First-principles data

crystal & space group & theory & result \\
\hline
PuK$_{2}$I$_{4}$Br$_{2}$ & C2/m, No. 12 & r2SCAN+U & mean Bader charge (K) 0.88 e; mean Bader charge (Pu) 1.94 e; mean Bader charge (I) -0.60 e; mean Bader charge (Br) -0.65 e \\
TaAsTe & Immm, No. 71 & DFT-HSE06 & theoretical band gap 0.00 eV \\